Simulation summary

KSrTlCl₆ (space group P312, #149)
functional: r2SCAN+D4
mean clamped-ion dielectric constant: 2.731
static refractive index n(0) averaged over directions: 1.653

Cs₅K₃S₂Se₂ (space group Cm, #8)
functional: r2SCAN
mean clamped-ion dielectric constant: 3.211
static refractive index n(0) averaged over directions: 1.792

Rb₂NaRhI₄Br₂ (space group C2/m, #12)
functional: LDA
remark: doubtful
mean clamped-ion dielectric constant: 4.702
static refractive index n(0) averaged over directions: 2.168

Pb₂CdS₃ (space group Immm, #71)
functional: SG4
remark: doubtful
mean clamped-ion dielectric constant: 14.41
static refractive index n(0) averaged over directions: 3.796

ScNaTe₂ (space group P4̄2₁m, #113)
functional: PBEsol
remark: doubtful
mean clamped-ion dielectric constant: 12.45
static refractive index n(0) averaged over directions: 3.528

GaB₂P₃ (space group Imm2, #44)
functional: PBEsol
remark: doubtful
mean clamped-ion dielectric constant: 10.67
static refractive index n(0) averaged over directions: 3.267

Cs₄AuCuAs₂ (space group C2/m, #12)
functional: r2SCAN+D3(BJ)-ATM
remark: doubtful
mean clamped-ion dielectric constant: 6.422
static refractive index n(0) averaged over directions: 2.534

NaAg2ScCl6 (space group R-3)
functional: AM05
mean clamped-ion dielectric constant: 3.738
static refractive index n(0) averaged over directions: 1.933
optical birefringence (extraordinary minus ordinary): 0.017

PbHgSSe (space group P3m1, #156)
functional: PBEsol
remark: doubtful
mean clamped-ion dielectric constant: 13.02
average lattice thermal conductivity at room temperature: 1.053 W/(m·K)
lattice thermal conductivity κ_⊥ (normal to c) at room temperature: 1.164 W/(m·K)
κ_L along the c axis at room temperature: 0.832 W/(m·K)
lattice thermal conductivity (κ_xx + κ_yy + κ_zz)/3 at room temperature with one isotope per element: 1.057 W/(m·K)
static refractive index n(0) averaged over directions: 3.608

LiNa₂AgI₄ (space group I4̄2m, #121)
functional: r2SCAN
mean clamped-ion dielectric constant: 3.035
static refractive index n(0) averaged over directions: 1.742
optical birefringence (extraordinary minus ordinary): -0.029

K2CaI3Br (space group Cm)
functional: PBEsol
mean clamped-ion dielectric constant: 3.427
static refractive index n(0) averaged over directions: 1.851

Li4CuNI2 (space group Immm)
functional: AK13
mean clamped-ion dielectric constant: 3.948
static refractive index n(0) averaged over directions: 1.987